| Crystal | Symmetry | Method | Hole mass (along [10−1]) [m_e] | Hole mass (at 25° from a) [m_e] |
|---|---|---|---|---|
| C₃₀H₂₆N₄S₄ | P1̄ | r²SCAN+rVV10 | 2.5 | 8.4 |